CCSD(T)//ωB97X-D3(BJ) predicts that the gas-phase dissociative ionization e⁻ + NbCl4(SMe) → NbCl3(SMe) + Cl⁺ + 2 e⁻ (remark: not checked against measurements; some of this molecule's thresholds have a large triples correction) has a thermochemical threshold energy at 0 K of 15.85 eV. ωB97M-V//ωB97X-D3(BJ) predicts that the gas-phase dissociative electron attachment e⁻ + SeMe(tBu) → SeMe⁻ + tBu (remark: not checked against measurements) has a thermochemical threshold energy at 0 K of 0.77 eV. CCSD(T)//ωB97X-D3(BJ) gives the gas-phase ion-pair formation e⁻ + ZnMe(NMe2) → ZnMe⁻ + NMe2⁺ (rearranged) + e⁻ (remark: not checked against measurements) a thermochemical threshold energy at 0 K of 8.07 eV. CCSD(T)//ωB97X-D3(BJ) gives the dissociative attachment process e + WI₆ → I + WI₅⁻ in the gas phase (remark: not checked against measurements; a large triples correction; the neutral has a lower form) a thermochemical threshold energy at 0 K of -3.14 eV. PBE0-D3(BJ)//ωB97X-D3(BJ) gives the gas-phase ion-pair formation e⁻ + Mo(C2Me2)(CO)5 → Mo(C2Me2)(CO)4⁻ + CO⁺ + e⁻ (C2Me2: 2-butyne) (remark: not checked against measurements) a thermochemical threshold energy at 0 K of 14.05 eV. B2GP-PLYP-D3(BJ)//ωB97X-D3(BJ) gives the gas-phase dissociative electron attachment e⁻ + BMe2(dmae) → BMe2⁻ + dmae (dmae: 2-dimethylaminoethoxo) (remark: not checked against measurements) a thermochemical threshold energy at 0 K of 5.99 eV. r2SCAN-D4//ωB97X-D3(BJ) gives the gas-phase dissociative ionization e⁻ + YCp2H → YCp2 + H⁺ + 2 e⁻ (remark: not checked against measurements) a thermochemical threshold energy at 0 K of 16.69 eV. PBE0-D3(BJ)//ωB97X-D3(BJ) predicts that the gas-phase ion-pair formation e⁻ + BMe3(PMe3) → BMe2(PMe3)⁺ + CH3⁻ + e⁻ (remark: not checked against measurements) has a thermochemical threshold energy at 0 K of 8.38 eV. B2GP-PLYP-D3(BJ)//ωB97X-D3(BJ) gives the fragmentation of gaseous PH₂(NiPr₂) into PH₂ and NiPr₂⁻ upon electron capture (remark: not checked against measurements) a thermochemical threshold energy at 0 K of 1.96 eV. CCSD(T)//ωB97X-D3(BJ) predicts that the gas-phase dissociative electron attachment e⁻ + SbCl2(OiPr) → SbCl2⁻ + OiPr (remark: not checked against measurements; a ground state's spin is unsure) has a thermochemical threshold energy at 0 K of 1.45 eV. CCSD(T)//ωB97X-D3(BJ) predicts that the gas-phase dissociative electron attachment e⁻ + InPhCl2 → InCl2⁻ + Ph (remark: not checked against measurements) has a thermochemical threshold energy at 0 K of -0.17 eV. B2GP-PLYP-D3(BJ)//ωB97X-D3(BJ) gives the gas-phase dissociative ionization e⁻ + SeCl(OSiMe3) → Se(OSiMe3) + Cl⁺ + 2 e⁻ (remark: not checked against measurements) a thermochemical threshold energy at 0 K of 15.45 eV. CCSD(T)//ωB97X-D3(BJ) predicts that the gas-phase dissociative electron attachment e⁻ + La(OH)(OEt)2 → La(OH)(OEt)⁻ + OEt (remark: not checked against measurements; a structure keeps a stray imaginary mode) has a thermochemical threshold energy at 0 K of 3.91 eV. CCSD(T)//ωB97X-D3(BJ) predicts that the gas-phase ion-pair formation e⁻ + Ni(CO)(PMe3) → Ni(PMe3)⁻ (as loosely held pieces) + CO⁺ + e⁻ (remark: not checked against measurements; some of this molecule's thresholds have a large triples correction) has a thermochemical threshold energy at 0 K of 16.55 eV. CCSD(T)//ωB97X-D3(BJ) gives the electron-induced dipolar dissociation of gaseous AlCl₂(OCH₂CF₃) into Cl⁻ and rearranged AlCl(OCH₂CF₃)⁺ (remark: not checked against measurements) a thermochemical threshold energy at 0 K of 8.23 eV. CCSD(T)//ωB97X-D3(BJ) predicts that the gas-phase ion-pair formation e⁻ + MgH(NMe2) → MgH⁻ + NMe2⁺ (rearranged) + e⁻ (remark: not checked against measurements) has a thermochemical threshold energy at 0 K of 7.89 eV. r2SCAN-D4//ωB97X-D3(BJ) predicts that the gas-phase dissociative ionization e⁻ + Hf(OMe)4(PMe3) → Hf(OMe)4 + PMe3⁺ + 2 e⁻ (remark: not checked against measurements) has a thermochemical threshold energy at 0 K of 8.03 eV. ωB97M-V//ωB97X-D3(BJ) gives the gas-phase dissociative ionization e⁻ + CoCp(CO)(NCMe) → Co(CO)(NCMe)⁺ + Cp + 2 e⁻ (NCMe: acetonitrile) (remark: not checked against measurements; a ground state's spin is unsure) a thermochemical threshold energy at 0 K of 8.18 eV. B2GP-PLYP-D3(BJ)//ωB97X-D3(BJ) gives the gas-phase ion-pair formation e⁻ + AsMe2(SiMe3) → AsMe(SiMe3)⁺ (rearranged) + CH3⁻ + e⁻ (remark: not checked against measurements) a thermochemical threshold energy at 0 K of 9.89 eV. CCSD(T)//ωB97X-D3(BJ) predicts that the fragmentation of gaseous Sb(NCO)₃ into Sb(NCO)₂ and NCO⁻ upon electron capture (remark: not checked against measurements) has a thermochemical threshold energy at 0 K of -0.12 eV. B2GP-PLYP-D3(BJ)//ωB97X-D3(BJ) predicts that the gas-phase dissociative electron attachment e⁻ + AsMe2(NiPr2) → AsMe(NiPr2) + CH3⁻ (remark: not checked against measurements) has a thermochemical threshold energy at 0 K of 2.59 eV. PBE0-D3(BJ)//ωB97X-D3(BJ) predicts that the gas-phase dissociative ionization e⁻ + MoO2(NMe2) → MoO2 + NMe2⁺ (rearranged) + 2 e⁻ (remark: not checked against measurements) has a thermochemical threshold energy at 0 K of 9.68 eV. PBE0-D3(BJ)//ωB97X-D3(BJ) gives the gas-phase dissociative ionization e⁻ + W(CO)5(PMe3) → W(CO)5⁺ + PMe3 + 2 e⁻ (remark: not checked against measurements) a thermochemical threshold energy at 0 K of 10.73 eV. r2SCAN-D4//ωB97X-D3(BJ) gives the gas-phase ion-pair formation e⁻ + MoF5(SMe) → MoF5⁻ + SMe⁺ (rearranged) + e⁻ (remark: not checked against measurements) a thermochemical threshold energy at 0 K of 6.84 eV. r2SCAN-D4//ωB97X-D3(BJ) predicts that dissociative electron capture by gaseous SbH₂(NiPr₂) to form the SbH₂⁻ anion and neutral NiPr₂ (remark: not checked against measurements) has a thermochemical threshold energy at 0 K of 0.43 eV. r2SCAN-D4//ωB97X-D3(BJ) predicts that the gas-phase ion-pair formation e⁻ + Co(tBu-dad)2 → Co(tBu-dad)⁺ + tBu-dad⁻ + e⁻ (tBu-dad: 1,4-di-tert-butyl-1,4-diazabutadiene) (remark: not checked against measurements) has a thermochemical threshold energy at 0 K of 8.57 eV. ωB97M-V//ωB97X-D3(BJ) predicts that the gas-phase dissociative ionization e⁻ + Hf(NHtBu)(OMe)3 → Hf(OMe)3 + NHtBu⁺ (rearranged) + 2 e⁻ (remark: not checked against measurements) has a thermochemical threshold energy at 0 K of 9.26 eV. ωB97M-V//ωB97X-D3(BJ) predicts that the gas-phase ion-pair formation e⁻ + VCp(OH) → VCp⁺ + OH⁻ + e⁻ (remark: not checked against measurements) has a thermochemical threshold energy at 0 K of 9.31 eV. ωB97M-V//ωB97X-D3(BJ) predicts that the gas-phase ion-pair formation e⁻ + Te(NHMe)(NEtMe) → Te(NHMe)⁻ + NEtMe⁺ (rearranged) + e⁻ (remark: not checked against measurements) has a thermochemical threshold energy at 0 K of 5.39 eV. r2SCAN-D4//ωB97X-D3(BJ) predicts that the gas-phase dissociative ionization e⁻ + Cr(CO)5(N2) → Cr(CO)4(N2) + CO⁺ + 2 e⁻ has a thermochemical threshold energy at 0 K of 15.66 eV. r2SCAN-D4//ωB97X-D3(BJ) gives the gas-phase dissociative ionization e⁻ + WCl5(NMe3) → WCl5⁺ + NMe3 + 2 e⁻ (remark: not checked against measurements) a thermochemical threshold energy at 0 K of 9.33 eV. CCSD(T)//ωB97X-D3(BJ) predicts that the gas-phase dissociative ionization e⁻ + Hnacnac → CH3NC(CH3)CHCCH3⁺ (rearranged) + NHMe + 2 e⁻ (parent molecule: N,N'-dimethyl-2,4-pentanediimine (enamine)) has a thermochemical threshold energy at 0 K of 9.58 eV.